We ran r²SCAN on AlInSc₄N₆ (#12) and found that its harmonic mean of the directional hole effective masses is 0.535 m₀. We ran r²SCAN+D3(BJ) on GaInSb₂O₈ (#2) and found that its harmonic mean of the directional hole effective masses is 1.480 m₀, its ω_max(Γ) of the simulation cell is 797.5 cm^-1 and its mixing enthalpy with respect to P21/c GaSbO₄ and P21/c InSbO₄ is 15.37 meV/atom. We ran r²SCAN on AuIn4AlTe8 (P-42m) (remark: doubtful) and found that its harmonic mean of the directional hole effective masses is 0.738 m₀. When InGa2PAs2 (I-4m2) is calculated with r²SCAN+D3(BJ), the harmonic mean of the directional hole effective masses is 0.130 m₀. When In₂BP₃ (#119) is calculated with mBJ, the harmonic mean of the directional hole effective masses is 0.273 m₀. When NbLaSr₂O₆ (#12) is calculated with GGA-PBEsol, the harmonic mean of the directional hole effective masses is 3.201 m₀, the Voigt–Reuss–Hill shear modulus is 46.23 GPa, the polycrystalline Young's modulus (Hill) is 124.1 GPa, the νH is 0.342 and the vL (polycrystal) is 5.864 km/s. When Ga₅ScN₆ (#156) is calculated with TM, the harmonic mean of the directional hole effective masses is 0.531 m₀. When Pb₂Cd₂SSe₃ (#156) is calculated with rMS-RPBEl, the harmonic mean of the directional hole effective masses is 0.770 m₀. When CuAuRb₂Te₂ (#12) is calculated with r²SCAN, the harmonic mean of the directional hole effective masses is 0.397 m₀. We ran r²SCAN+D3(BJ)-ATM on MgLiAgTiSe4 (I-4) and found that its harmonic mean of the directional hole effective masses is 1.220 m₀. We ran optB88-vdW on TaTe₂H (#160) (remark: doubtful) and found that its harmonic mean of the directional hole effective masses is 0.447 m₀. We ran r²SCAN+D3(BJ) on AuSbS₂ (#6) (remark: doubtful) and found that its harmonic mean of the directional hole effective masses is 1.423 m₀. We ran HSE on Ga₂AlAg₃O₆ (#12) (remark: doubtful) and found that its harmonic mean of the directional hole effective masses is 1.042 m₀. We ran GGA-PBEsol on RbCs₃N₆Cl₂ (#75) (remark: doubtful) and found that its harmonic mean of the directional hole effective masses is 2.565 m₀. When GaSc₆N₇ (#148) is calculated with EV93, the harmonic mean of the directional hole effective masses is 0.406 m₀. When BaCdO2 (P3121) is calculated with LDA (remark: doubtful), the harmonic mean of the directional hole effective masses is 4.203 m₀.